SrPdSn3 [I4mm], r2SCAN structure | LAK | ballistic conductance per area (across the (001) plane) 0.310 ×10¹⁵ S/m² | ballistic conductance per area (across the (100) plane) 0.412 ×10¹⁵ S/m² | ballistic conductance per area (across the (110) plane) 0.412 ×10¹⁵ S/m² | ballistic conductance per area (across the (101) plane) 0.407 ×10¹⁵ S/m² | ballistic conductance per area (across the (111) plane) 0.408 ×10¹⁵ S/m²
amorphous InGaZnO4, Ga atom (bonded to 4 O; 3.56 Å from the defect) at an O vacancy holding one H (charge -1; as H on metal; the missing O was bonded to 3 In and 1 Ga; nearest metals In at 2.1 Å, In at 2.3 Å, Ga at 2.4 Å, In at 2.6 Å and Ga at 3.7 Å) | DFT-r2SCAN (remark: not checked against measurements; a learned potential made the glass; metals trap two of the electrons, and in HSE06 such forms are almost never as stable as charge +1; without the cell's charged background, about 0.2 eV higher per unit of positive charge; with the core hole its sign may differ) | initial-state Ga 1s binding-energy shift (relative to its element's mean in the defect-free film) -0.11 eV | initial-state Ga 1s binding-energy shift (relative to the same atom without the defect) -0.02 eV
amorphous SiO2 surface with an OH density of 4.1 nm⁻², reaction O-H* + O-Zr(NEtMe)3* → (O)2Zr(NEtMe)2* + HNEtMe (later ligand exchange; following O-H* + Zr(NEtMe)4 → O-Zr(NEtMe)3* + HNEtMe; the grafted Zr is bonded to one O of the surface), 1.45 nm² supercell | r2SCAN+rVV10 (remark: may be largely strain; one patch of a glass that a learned potential made) | length of the new Zr-O bond in the product 2.02 Å
wurtzite-structure ZnO with 33.3% of its cation sites occupied by Cd, no applied stress, one SQS realization with cell contents Zn32Cd16O48 | DFT-PBEsol (remark: not checked against measurements) | lattice constant a 3.350 Å | lattice constant c 5.369 Å
bare (110)-oriented molybdenum surface, surface Mo atom (bonded to H and 10 Mo, and to Si of the adsorbate; level with the adsorbate-free surface's top heavy atom; one of 2 alike) beside reacted SiH4 (split into SiH (on Mo) and 3 × H (on Mo)), surface coverage 0.89 nm⁻² | r2SCAN+rVV10 (remark: other products may be lower) | bond length Mo-H 1.93 Å | shortest bond length Mo-Mo 2.66 Å | longest bond length Mo-Mo 3.32 Å | bond length Mo-Si (to the adsorbate) 2.41 Å
wurtzite AlN with Y on 16.7% of the cation sites, (0001) film at -3% biaxial strain, one quasi-random Al40Y8N48 cell, uniform polarization reversal through the layered hexagonal structure | DFT-PBEsol (remark: not checked against measurements) | switching barrier 546.3 meV per formula unit | energy of the reversed state relative to the start, with the dopants left in place 7.1 meV per formula unit
*RuH2 → *RuH + *H over Ru(0001) | harmonic transition-state theory on optB88-vdW//rev-vdW-DF2 (remark: the same calculation in rev-vdW-DF2 missed its lab check on barriers) | log10 of the forward rate constant in s⁻¹ (200 °C) 11.5 | log10 of the forward rate constant in s⁻¹ (300 °C) 11.8 | log10 of the forward rate constant in s⁻¹ (400 °C) 12.0 | log10 of the backward rate constant in s⁻¹ (300 °C, per site at unit coverages) 11.1
*HCHO → *CH2 + *O over Pt(111) | rev-vdW-DF2 (remark: not checked against measurements) | reaction energy (each species adsorbed separately) 0.19 eV
Pca2₁ ZrO2 with 6.25% Er on cation sites, compensated by vacancies on 1.56% of O sites, stress-free, one SQS (Zr30Er2O63), homogeneous switching, polar layers become spacers and spacers become polar | DFT-r2SCAN (remark: not checked against measurements) | switching barrier 32.6 meV per formula unit | energy of the reversed state relative to the start, with the dopants left in place 14.7 meV per formula unit | spontaneous polarization (half the charge switched along c) 45.9 μC/cm²
an isolated pair of neutral As and Cd atoms, lowest electronic state found, the interaction energy over the bare nuclei's repulsion | scalar-relativistic r2SCAN (remark: not checked against measurements) | screening function (2.2 Å apart) 4.44e-05 | screening function (2.4 Å apart) -1.53e-05 | screening function (2.6 Å apart) -4.3e-05
an isolated pair of neutral Sb and Hg atoms, lowest electronic state found, the interaction energy over the bare nuclei's repulsion | scalar-relativistic r2SCAN (remark: not checked against measurements) | screening function (0.9 Å apart) 0.00832 | screening function (1 Å apart) 0.00590 | screening function (1.1 Å apart) 0.00418 | screening function (1.2 Å apart) 0.00296 | screening function (1.3 Å apart) 0.00208 | screening function (1.4 Å apart) 0.00146
one Al-for-Si substitution 2.7 Å deep in IrSi(011) with Si termination, indices refer to a cell with b < a < c | rev-vdW-DF2 (remark: this method missed its lab check on pure metals) | substitution energy (Al taken from solid Al, Si returned to solid Si) 0.01 eV | segregation energy (from the like site 4.5 Å deep, negative if this site is favored) -0.21 eV